{"formula": "interstitial H in amorphous In-Mg oxide (In:Mg = 5:1)", "case": "145-atom sample no. 3", "xc": "HSE06 + transition-state theory with r2SCAN prefactors", "remark": "a learned potential made the glass; the activation energy is too high, to judge by measurements on In-Ga-Zn oxides", "log10 of the defect's diffusivity in cm²/s (charge +1, at 100 °C)": -18.5, "log10 of the defect's diffusivity in cm²/s (charge +1, at 200 °C)": -14.9, "log10 of the defect's diffusivity in cm²/s (charge +1, at 300 °C)": -12.5, "log10 of the defect's diffusivity in cm²/s (charge +1, at 400 °C)": -10.8}
{"formula": "amorphous indium zinc oxide (In:Zn = 1:2 in atomic ratio) with interstitial hydrogen", "case": "number of atoms: 156, sample index: 6", "xc": "HSE06 (relaxed in HSE06) + transition-state theory with r2SCAN prefactors", "remark": "a learned potential made the glass; the activation energy is too high, to judge by measurements", "log10 of the defect's diffusivity in cm²/s (charge +1, at 100 °C)": -16.3, "log10 of the defect's diffusivity in cm²/s (charge +1, at 200 °C)": -13.0, "log10 of the defect's diffusivity in cm²/s (charge +1, at 300 °C)": -10.8, "log10 of the defect's diffusivity in cm²/s (charge +1, at 400 °C)": -9.3}